Calculated properties

We ran r²SCAN+rVV10 on one He atom in B-doped silica glass with B/Si = 4/15 (simulated as Si30B8O72) (at one cell's bottleneck, in a ring of 8 Si, 2 B and 10 O atoms, centred 1.99 Å from the nearest atom of the undisturbed glass, closest contact He to O 2.23 Å) (remark: the glass is a bond-switching model) and found that its jump distance is 5.1 Å, its max net atomic shift over the hop (glass atoms only) is 0.1 Å, its single-hop migration barrier from the shallower site (coarser settings) is 0.31 eV and its energy barrier for that single jump from its lower-energy side at coarser settings is 0.42 eV.